First-principles data

r²SCAN predicts that Rh$_{2}$La$_{3}$Ge$_{3}$ (Cmcm) (remark: metallic, and in good metals electrons carry most of the heat) has a K/μ of 3.44, a compressional wave velocity of 3.78 km/s, a transverse acoustic velocity of 1.73 km/s, an average sound speed v$_{avg}$ of 1.95 km/s, a Θ$_{D}$ of 204 K and a theoretical minimum κ$_{L}$ of 0.50 W/(m K).
r²SCAN gives Au$_{4}$Pt$_{2}$Sr (I4/mmm) (remark: metallic, and in good metals electrons carry most of the heat) a K/μ of 3.79, a compressional wave velocity of 3.43 km/s, a transverse acoustic velocity of 1.52 km/s, an average sound speed v$_{avg}$ of 1.71 km/s, a Θ$_{D}$ of 191 K and a theoretical minimum κ$_{L}$ of 0.50 W/(m K).
r²SCAN predicts that Zn$_{2}$Rh$_{4}$TiHf (P4/mmm) (remark: metallic, and in good metals electrons carry most of the heat) has a K/μ of 2.31, a compressional wave velocity of 5.43 km/s, a transverse acoustic velocity of 2.85 km/s, an average sound speed v$_{avg}$ of 3.18 km/s, a Θ$_{D}$ of 389 K and a theoretical minimum κ$_{L}$ of 1.0 W/(m K).
r²SCAN predicts that GaBa$_{2}$Ge (P2$_{1}$/m) (remark: metallic, and in good metals electrons carry most of the heat) has a K/μ of 1.53, a compressional wave velocity of 3.26 km/s, a transverse acoustic velocity of 1.93 km/s, an average sound speed v$_{avg}$ of 2.14 km/s, a Θ$_{D}$ of 196 K and a theoretical minimum κ$_{L}$ of 0.37 W/(m K).
r²SCAN predicts that fluorite-type plutonium(II) hydride (remark: metallic, and in good metals electrons carry most of the heat) has a K/μ of 1.57, a compressional wave velocity of 3.46 km/s, a transverse acoustic velocity of 2.03 km/s, an average sound speed v$_{avg}$ of 2.25 km/s, a Θ$_{D}$ of 287 K and a theoretical minimum κ$_{L}$ of 0.77 W/(m K).
r²SCAN gives InZrAg$_{2}$ (Fm$\bar{3}$m) (remark: metallic, and in good metals electrons carry most of the heat) a K/μ of 4.01, a compressional wave velocity of 4.11 km/s, a transverse acoustic velocity of 1.78 km/s, an average sound speed v$_{avg}$ of 2.01 km/s, a Θ$_{D}$ of 223 K and a theoretical minimum κ$_{L}$ of 0.59 W/(m K).
r²SCAN gives mullite-type Al$_{2}$Ga$_{2}$Bi$_{2}$O$_{9}$ a K/μ of 1.66, a compressional wave velocity of 5.46 km/s, a transverse acoustic velocity of 3.16 km/s, an average sound speed v$_{avg}$ of 3.51 km/s, a Θ$_{D}$ of 449 K and a theoretical minimum κ$_{L}$ of 1.2 W/(m K).
r²SCAN gives InPt$_{8}$Sr$_{3}$ (R3m) (remark: metallic, and in good metals electrons carry most of the heat) a K/μ of 2.63, a compressional wave velocity of 3.88 km/s, a transverse acoustic velocity of 1.95 km/s, an average sound speed v$_{avg}$ of 2.18 km/s, a Θ$_{D}$ of 242 K and a theoretical minimum κ$_{L}$ of 0.60 W/(m K).
r²SCAN gives PdCoCa$_{2}$N (P4/mmm) (remark: metallic, and in good metals electrons carry most of the heat) a K/μ of 1.86, a compressional wave velocity of 5.41 km/s, a transverse acoustic velocity of 3.03 km/s, an average sound speed v$_{avg}$ of 3.37 km/s, a Θ$_{D}$ of 385 K and a theoretical minimum κ$_{L}$ of 0.94 W/(m K).
r²SCAN+U predicts that alluaudite-type NaCo3(HAsO4)2(AsO4) has a K/μ of 2.52, a compressional wave velocity of 6.07 km/s, a transverse acoustic velocity of 3.09 km/s, an average sound speed v$_{avg}$ of 3.46 km/s, a Θ$_{D}$ of 463 K and a theoretical minimum κ$_{L}$ of 1.4 W/(m K).
r²SCAN gives GaNiLa (P2$_{1}$/c) (remark: metallic, and in good metals electrons carry most of the heat) a K/μ of 2.63, a compressional wave velocity of 3.71 km/s, a transverse acoustic velocity of 1.86 km/s, an average sound speed v$_{avg}$ of 2.09 km/s, a Θ$_{D}$ of 226 K and a theoretical minimum κ$_{L}$ of 0.55 W/(m K).
r²SCAN predicts that Hf2TiNi2Pd2As4 (Pm) (remark: metallic, and in good metals electrons carry most of the heat) has a K/μ of 2.18, a compressional wave velocity of 4.92 km/s, a transverse acoustic velocity of 2.63 km/s, an average sound speed v$_{avg}$ of 2.93 km/s, a Θ$_{D}$ of 344 K and a theoretical minimum κ$_{L}$ of 0.88 W/(m K).